Simulation summary

According to PET-OMAD-S (machine-learned potential), InGa$_2$P$_3$ [R3, No. 146] (at p = 1.5 GPa) has an average volume per atom of 21 Å³/atom. At the GGA-PBE level, BaTe$_3$ [P-42$_1$m, No. 113] shows an average volume per atom of 36 Å³/atom. At the EAM (force field) level, PdAl2 [Fm-3m] shows a single-crystal elastic constant C11 of 65.15 GPa, a single-crystal elastic constant C12 of 82.07 GPa and a single-crystal elastic constant C44 of -43.91 GPa. According to PET-MAD-S 1.6 (machine-learned potential), ordered In$_{0.5}$Ga$_{0.5}$As$_{0.5}$P$_{0.5}$ [Pmm2, No. 25] has an average volume per atom of 24 Å³/atom.